DFT results

sodium tungstate (space group Fddd, orthorhombic), metal: Na; r2SCAN; lower limit of the electrochemical stability window vs. Na: 0.86 V; gravimetric sodium storage capacity in the initial reduction step: 109 mAh/g; V_ox vs. Na: 3.51 V; Q_ox (first step, Na extraction): 91 mAh/g
K6Na4Ba2O7 (space group P-3m1), metal: Na; r2SCAN; lower limit of the electrochemical stability window vs. Na: 0.28 V; gravimetric sodium storage capacity in the initial reduction step: 225 mAh/g; V_ox vs. Na: 1.42 V; Q_ox (first step, Na extraction): 150 mAh/g